Calculated properties

We ran DFT-PBEsol on PdNiSi$_{2}$ in P2$_{1}$/m, monoclinic (-0.5% biaxial strain in the (001) plane) and found that its longest distance from Pd to its first shell of neighbours is 2.839 Å and its strain normal to the (001) plane is 0.619 %.
We ran DFT-PBEsol on pyrite-type RuS$_{2}$ and found that its lowest optical phonon at the zone centre (negative if imaginary) is 178.8 cm⁻¹.
We ran DFT-PBE on ScGa$_{2}$BP$_{4}$ in Pm, monoclinic and found that its volume is 20 Å³/atom.
When AsGaN$_{2}$ in P3m1, trigonal is calculated with DFT-PBEsol, the density is 4.971 g/cm³, the mean distance to the nearest neighbour is 1.935 Å, the lattice constant a is 3.134 Å, the lattice constant c is 6.781 Å and the mean distance from the As site to its 4 nearest neighbours is 2.312 Å.
We ran PBE+D3(BJ) on ZnB2I8 in P-3m1 and found that its formation energy is -0.2 eV/atom.
When Sr$_{2}$LaVO$_{6}$ in I4/m, tetragonal is calculated with DFT-r2SCAN, the magnetic moment is 0.0 μB/atom.
When Cu2Co2AsSb in P4mm (+1.5% uniaxial strain along [110]) is calculated with SevenNet-l3i5 (machine-learned potential), the volume is 14 Å³/atom.
When NbTiSi$_{2}$ in Cmmm, orthorhombic is calculated with vdW-DF-cx, the formation energy is -0.5 eV/atom.